Simulation summary

Sr2MnReO6 double perovskite; r²SCAN; volume per atom 12.6 Å^3/atom